Simulation summary

Q: What does HSE06 (partly with r2SCAN force constants) + T-matrix and Boltzmann transport give for Cd on Si's site in 3C-SiC in F-43m (charge +1, 3 unpaired electrons, no free-carrier scattering) (remark: the same calculation in r2SCAN missed its lab check on dopants that give free carriers; the defect's scattering is probably a little low; leaves out scattering by the defect's spin or reorientation; may not be converged in the phonon mesh; from a small supercell, whose images affect the defect strongly)?
A: The lattice thermal conductivity at 300 K (1e17 defects/cm³) is 536 W/(m K), the lattice thermal conductivity at 300 K (1e18 defects/cm³) is 507 W/(m K), the lattice thermal conductivity at 300 K (1e19 defects/cm³) is 404 W/(m K) and the lattice thermal conductivity at 300 K (1e20 defects/cm³) is 197 W/(m K).

Task: estimate the r2SCAN + T-matrix and Boltzmann transport result for an In<sub>Ga</sub> center in α-GaN (isotropic average, with 1e20 neutral defects per cm³) (remark: this method missed its lab check).
Answer: lattice thermal conductivity at 300 K (with only the defect's mass change) 172 W/(m K) and lattice thermal conductivity at 300 K (with only the defect's force-constant change) 199 W/(m K)

Q: What does PBEsol (partly with r2SCAN force constants) + T-matrix and Boltzmann transport give for H on C's site in C in Fd-3m (charge +1, H relaxed off the site, no free-carrier scattering, 1e20 defects/cm³) (remark: the same calculation in r2SCAN missed its lab check on dopants that give free carriers; from a small supercell, whose images affect the defect strongly)?
A: The lattice thermal conductivity at 300 K (with only the defect's mass change) is 1650 W/(m K) and the lattice thermal conductivity at 300 K (with only the defect's force-constant change) is 621 W/(m K).

Q: What does HSE06 (partly with r2SCAN force constants) + T-matrix and Boltzmann transport give for a Sc<sub>Al</sub> center in 2H-AlN (isotropic average, with 1e20 neutral defects per cm³) (remark: the same calculation in r2SCAN missed its lab check)?
A: The lattice thermal conductivity at 300 K (with only the defect's mass change) is 269 W/(m K) and the lattice thermal conductivity at 300 K (with only the defect's force-constant change) is 238 W/(m K).

Q: What does r2SCAN + T-matrix and Boltzmann transport give for a Fe<sub>In</sub> center in ZnInGaO<sub>4</sub> in R3m, No. 160 (ordered model, q = 0, 5 unpaired e⁻, defect density 1e20 cm⁻³, orientational average) (remark: this method missed its lab check; leaves out scattering by the defect's spin or reorientation; the real, disordered material conducts heat much less well)?
A: The lattice thermal conductivity at 300 K (with only the defect's mass change) is 23.8 W/(m K) and the lattice thermal conductivity at 300 K (with only the defect's force-constant change) is 23.9 W/(m K).

Task: estimate the r2SCAN + T-matrix and Boltzmann transport result for a Zn<sub>Al</sub> center in α-Al<sub>2</sub>O<sub>3</sub> (charge state -1, free-carrier scattering neglected, defect concentration 1 × 10²⁰ cm⁻³, directionally averaged) (remark: this method missed its lab check on dopants that give free carriers; the defect's scattering is probably a little low).
Answer: lattice thermal conductivity at 300 K (free paths limited by boundaries to 20 nm) 11.5 W/(m K), lattice thermal conductivity at 300 K (free paths limited by boundaries to 100 nm) 18.1 W/(m K) and lattice thermal conductivity at 300 K (free paths limited by boundaries to 1000 nm) 26.3 W/(m K)

Task: estimate the HSE06 (partly with r2SCAN force constants) + T-matrix and Boltzmann transport result for a N<sub>O</sub> center in beta-Ga<sub>2</sub>O<sub>3</sub> (3-fold O site (bonded to 2 tetrahedral Ga), q = +1, off-site N, without phonon–carrier scattering, defect density 1e20 cm⁻³, lattice constants a > c > b) (remark: the same calculation in r2SCAN missed its lab check on dopants that give free carriers; the defect's scattering is probably a little low).
Answer: lattice thermal conductivity at 300 K (along a) 11.4 W/(m K), lattice thermal conductivity at 300 K (along b) 17.7 W/(m K) and lattice thermal conductivity at 300 K (perpendicular to a and b) 15.2 W/(m K)